{"compound": "B8O", "space_group": "Pm, No. 6", "method": "DFT-r2SCAN", "distance to the next valence band [eV]": 0.59}